DFT results

- sodium bismuth tantalum oxide NaBi2TaO6 (R3), tungsten substitutional on tantalum (W_{Ta}), 1 in every 4 substituted: BEEF-vdW calculated width of the largest electronic gap close to EF 2.907 eV, calculated gap between the highest occupied and lowest unoccupied levels 0.000 eV
- delafossite CuInO2 (R-3m), Ge substituting for O, 1 in 26: PBE0 calculated width of the largest electronic gap close to EF 2.065 eV, calculated gap between the highest occupied and lowest unoccupied levels 2.065 eV, total spin magnetic moment of the cell 2 Bohr magnetons, largest local spin magnetic moment μ_spin 0.526 Bohr magnetons
- ordered In0.125Ga0.875Te0.375Se0.625 (P3m1), neutral missing tellurium atom (v_{Te}) (site 3 of 3), calculated in a cell of 48 atoms: rev-vdW-DF2 calculated width of the largest electronic gap close to EF 0.324 eV, calculated gap between the highest occupied and lowest unoccupied levels 0.324 eV
- aluminum thiophosphate (C2/m), neutral phosphorus interstitial (P_{i}), calculated in a cell of 48 atoms: HISS calculated width of the largest electronic gap close to EF 1.877 eV, calculated gap between the highest occupied and lowest unoccupied levels 1.877 eV, total spin magnetic moment of the cell 1 Bohr magnetons
- TiSi5C6 (R3), neutral C vacancy (site 1 of 4), 48-atom cell: MN15 (remark: doubtful) calculated width of the largest electronic gap close to EF 2.626 eV
- alpha-magnesium sesquicarbide, strontium substitutional on magnesium (Sr_{Mg}), 1 in every 16 substituted: TM calculated width of the largest electronic gap close to EF 1.487 eV, calculated gap between the highest occupied and lowest unoccupied levels 1.487 eV
- In2PAs (Cm), C substituting for P (site 1 of 4), 1 in 8: HSE06 calculated width of the largest electronic gap close to EF 0.687 eV, calculated gap between the highest occupied and lowest unoccupied levels 0.000 eV
- hafnium trisulfide (P21/m), molybdenum substitutional on hafnium (Mo_{Hf}), 1 in every 8 substituted: HISS calculated width of the largest electronic gap close to EF 1.879 eV, calculated gap between the highest occupied and lowest unoccupied levels 1.879 eV [lab value: undoped HfS3 (ZrSe3 type, P21/m): optical gap 1.95 eV (diffuse reflectance spectroscopy)]
- Mg6S5Se (C2/m): evGW@r2SCAN calculated width of the largest electronic gap close to EF 4.333 eV, calculated gap between the highest occupied and lowest unoccupied levels 4.333 eV
- Ga5AlAs5Sb (Cm), neutral hydrogen interstitial (H_{i}), calculated in a cell of 36 atoms: N12 calculated width of the largest electronic gap close to EF 0.392 eV, calculated gap between the highest occupied and lowest unoccupied levels 0.000 eV
- SrYF5 (C2/c): DD-r2SCANH calculated width of the largest electronic gap close to EF 12.59 eV, calculated gap between the highest occupied and lowest unoccupied levels 12.59 eV
- chalcopyrite copper aluminium diselenide: HSEsol calculated width of the largest electronic gap close to EF 2.246 eV, calculated gap between the highest occupied and lowest unoccupied levels 2.246 eV [lab value: band gap 2.65 eV (chalcopyrite, 110 K, direct)]